First-principles data

## gaseous Mg(iPr)2, name: diisopropylmagnesium
ωB97X-D3(BJ) results
centre-to-ligand Mg–C distance: 2.106 Å
C–Mg–C interatomic angle: 178 °